According to the study of doping limits (r2SCAN+rVV10, against HSE06's band edges), BiInS (space group C2/m) has an EC − EF at the n-type doping limit of -0.34 eV and a p-type doping limit above the VBM of -0.17 eV.

According to HSE06, Dy12Ti2Si10O41 (space group C2/m) (remark: 4f levels left out) has a theoretical band-gap energy of 4.62 eV.

According to HSE06, Ga24IrB7N32 (space group P1) has a net magnetization of 0.00 Bohr magnetons per atom.

At the DD-r2SCANH with spin-orbit coupling level, PbGaF7 (space group P2_1) shows a theoretical band-gap energy of 5.86 eV.

According to r2SCAN, a (10-10)-oriented surface of Tm3CuGeS7 (space group P6_3) (remark: perhaps lowered by a distortion) has a specific surface energy of 0.68 J m-2.

According to HSE06, Ca2Al2Ge2Te (space group P63/mmc) has a theoretical band-gap energy of 0.24 eV.

At the r2SCAN level, Cs2BeSiTe4 (space group C2) shows a heat of formation of -0.76 eV per atom.

At the r2SCAN+U level, Ra2TaMoO6 (space group Fm-3m) shows a volume per atom of 14.4 A^3/atom.

According to r2SCAN+U, ZnMo2O4 (space group Pmma) has a site magnetic moment (max.) of 1.68 Bohr magnetons and a saturation magnetization of 0.00 T.

According to r2SCAN, a (01-12)-oriented surface of Zr15WO9N16 (space group R3) (remark: may be polar) has a specific surface energy of 1.90 J m-2.

At the r2SCAN level, a (100)-oriented surface of perovskite GdNiO3 (space group Pnma) shows a specific surface energy of 1.53 J m-2.

According to r2SCAN, Mn2FeOs2Ir (space group Pmma) has a mass per unit volume of 15.38 g cm⁻³, a formation energy ΔEcp relative to the most competing phases of 66 meV atom⁻¹, an E_coh of 5.89 eV per atom and a density of states at the Fermi level of 0.52 per eV per atom.

According to r2SCAN, CuBeAlSiPN5 (space group C2221) has a net magnetization of 0.00 Bohr magnetons per atom.

At the r2SCAN level, TiWFe4Al2 (space group P4/mmm) shows a net magnetization of 0.00 Bohr magnetons per atom.

At the r2SCAN level, a (110)-oriented surface of famatinite-type Cu3AsSe4 shows a specific surface energy of 0.31 J m-2.

According to r2SCAN, BaTi2O5 (space group C2) has a bulk modulus of 132 GPa.